Calculated properties

With DD-PBE0 on HSE06 geometries, we obtain for the Li_Ga–Ti_Ga center in β-Ga₂O₃ in No. 12 (charge +1, spin 1, on the Ga site with 4 O at a mean 1.84 Å and the Ga site with 6 O at a mean 2.00 Å, about C1 symmetry, nucleus: O with 2 Ga at 1.89 to 2.01 Å and 1 Li at 1.95 Å, 3.06 Å from the atom with the most spin) an isotropic ¹⁷O hyperfine coupling a of -31.9 MHz, an axial ¹⁷O hyperfine coupling b (A∥ = a + 2b) of -62.1 MHz, a quadrupole coupling eQVzz/h of ¹⁷O of -12.1 MHz and a net spin on the atom (in its Voronoi cell) of 0.811 electrons.
With r2SCAN on HSE06 geometries, we obtain for C on O's site next to Nb on Zr's site in monoclinic ZrO2 in P21/c (charge 0, spin 1/2, on the O site with 4 Zr at a mean 2.21 Å, about C1 symmetry, nucleus: O with 1 Nb at 2.03 Å and 2 Zr at 2.10 to 2.16 Å, 2.74 Å from the atom with the most spin) (remark: this charge is never the stable one; in a test radical the isotropic part was over 25% off the all-electron value) an isotropic ¹⁷O hyperfine coupling a of -7.20 MHz and an axial ¹⁷O hyperfine coupling b (A∥ = a + 2b) of -3.04 MHz.
With HSE06, we obtain for the Ca_Hf–N_O center in monoclinic HfO₂ (charge +2, spin 1/2, on the O site with 3 Hf at a mean 2.08 Å, about C1 symmetry, nucleus: O with 1 N at 1.36 Å, 2 Hf at 2.12 to 2.40 Å and 1 Ca at 2.29 Å, 1.36 Å from the atom with the most spin) an isotropic ¹⁷O hyperfine coupling a of -13.7 MHz, an axial ¹⁷O hyperfine coupling b (A∥ = a + 2b) of -22.7 MHz, a quadrupole coupling eQVzz/h of ¹⁷O of -11.1 MHz, a field-gradient asymmetry η of 0.18, a net spin on the atom (in its Voronoi cell) of 0.120 electrons and a net s spin on the atom (in its PAW sphere) of 0.002 electrons.
Calculations on the F_O–La_Al center in corundum (Al₂O₃) (charge 0, spin 1/2, about C1 symmetry, nucleus: O with 4 Al at 1.86 to 1.98 Å, 1.9 Å from the atom with the most spin) with HSE06 (remark: this charge is never the stable one) yield an isotropic ¹⁷O hyperfine coupling a of -60.0 MHz, an axial ¹⁷O hyperfine coupling b (A∥ = a + 2b) of -4.28 MHz, a quadrupole coupling eQVzz/h of ¹⁷O of 2.25 MHz, a field-gradient asymmetry η of 0.31, a net spin on the atom (in its Voronoi cell) of 0.037 electrons and a net s spin on the atom (in its PAW sphere) of 0.006 electrons.
With PBEsol on HSE06 geometries, we obtain for the Al_Y–Ge_Y center in cubic Y₂O₃ in No. 206 (charge 0, spin 1/2, on the Y site with 6 O at a mean 2.28 Å and the Y site with 6 O at a mean 2.28 Å, about C1 symmetry, nucleus: O with 1 Ge at 1.89 Å and 3 Y at 2.37 to 2.47 Å, 1.89 Å from the atom with the most spin) (remark: this charge is never the stable one) an isotropic ¹⁷O hyperfine coupling a of -59.1 MHz, an axial ¹⁷O hyperfine coupling b (A∥ = a + 2b) of -15.2 MHz, a quadrupole coupling eQVzz/h of ¹⁷O of -4.67 MHz and a net spin on the atom (in its Voronoi cell) of 0.104 electrons.
Calculations on the Al_Si–Hf_Si center in α-quartz SiO₂ (charge 0, spin 1/2, about C1 symmetry, nucleus: O with 1 Si at 1.62 Å and 1 Al at 1.73 Å, 2.38 Å from the atom with the most spin) with DD-PBE0 on HSE06 geometries (remark: HSE06, which gave the structure, may spread the hole too far) yield an isotropic ¹⁷O hyperfine coupling a of -41.7 MHz, an axial ¹⁷O hyperfine coupling b (A∥ = a + 2b) of -32.4 MHz, a quadrupole coupling eQVzz/h of ¹⁷O of 3.00 MHz and a net spin on the atom (in its Voronoi cell) of 0.182 electrons.
Calculations on the Al_Sn–F_O center in rutile SnO₂ in No. 136 (charge +1, spin 1/2, about Cs symmetry, nucleus: O with 1 Al at 1.93 Å and 2 Sn at 2.09 to 2.11 Å, 2.66 Å from the atom with the most spin, mean of 2 alike) with DD-PBE0 on HSE06 geometries yield an isotropic ¹⁷O hyperfine coupling a of -7.95 MHz, an axial ¹⁷O hyperfine coupling b (A∥ = a + 2b) of -8.74 MHz, a quadrupole coupling eQVzz/h of ¹⁷O of 5.85 MHz and a net spin on the atom (in its Voronoi cell) of 0.049 electrons.
Calculations on the Al_Ge–Vac_O center in alpha-quartz GeO₂ in No. 152 (charge 0, spin 1/2, about C1 symmetry, nucleus: O with 2 Ge at 1.74 to 1.78 Å, 1.78 Å from the atom with the most spin) with DD-PBE0 on HSE06 geometries yield an isotropic ¹⁷O hyperfine coupling a of -31.0 MHz, an axial ¹⁷O hyperfine coupling b (A∥ = a + 2b) of -21.8 MHz and a net spin on the atom (in its Voronoi cell) of 0.120 electrons.
With PBEsol on HSE06 geometries, we obtain for the point defect Fe_Hf in zircon-type HfSiO₄ (charge -2, spin 2, about D2d symmetry, nucleus: O with 1 Si at 1.63 Å and 2 Hf at 2.08 to 2.32 Å, 4.56 Å from the atom with the most spin, mean of 4 alike) an isotropic ¹⁷O hyperfine coupling a of -0.70 MHz, an axial ¹⁷O hyperfine coupling b (A∥ = a + 2b) of -0.19 MHz, a quadrupole coupling eQVzz/h of ¹⁷O of -2.56 MHz and a net spin on the atom (in its Voronoi cell) of 0.002 electrons.
Calculations on the point defect Y_Hf in ordered Hf₀.₅Zr₀.₅O₂ in No. 7 (polar orthorhombic phase, Hf and Zr in alternate (001) planes, charge +1, spin 1, about C1 symmetry, nucleus: O with 2 Hf at 2.06 to 2.12 Å and 1 Zr at 2.19 Å, 2.72 Å from the atom with the most spin) with r2SCAN on HSE06 geometries (remark: a lower, rearranged state exists; the defect's images may have set the spin's place; in a test radical the isotropic part was over 25% off the all-electron value) yield an isotropic ¹⁷O hyperfine coupling a of -4.23 MHz and an axial ¹⁷O hyperfine coupling b (A∥ = a + 2b) of -4.52 MHz.
With r2SCAN on HSE06 geometries, we obtain for the point defect Co_Ti in anatase TiO₂ in No. 141 (charge +2, spin 3/2, about C1 symmetry, nucleus: O with 1 Co at 1.83 Å and 2 Ti at 2.16 to 2.32 Å, 1.83 Å from the atom with the most spin) (remark: a lower, rearranged state exists; in a test radical the isotropic part was over 25% off the all-electron value) an isotropic ¹⁷O hyperfine coupling a of -32.5 MHz and an axial ¹⁷O hyperfine coupling b (A∥ = a + 2b) of -37.9 MHz.
Calculations on Ga on Mg's site next to Li on Mg's site in MgO in Fm-3m (charge +1, spin 1/2, about Cs symmetry, nucleus: O with 1 Ga at 1.99 Å, 4 Mg at 2.08 to 2.18 Å and 1 Li at 2.18 Å, 3.0 Å from the atom with the most spin, mean of 2 alike) with DD-PBE0 on HSE06 geometries (remark: HSE06, which gave the structure, may spread the hole too far) yield an isotropic ¹⁷O hyperfine coupling a of -1.76 MHz, an axial ¹⁷O hyperfine coupling b (A∥ = a + 2b) of -3.17 MHz, a quadrupole coupling eQVzz/h of ¹⁷O of -2.71 MHz and a net spin on the atom (in its Voronoi cell) of 0.016 electrons.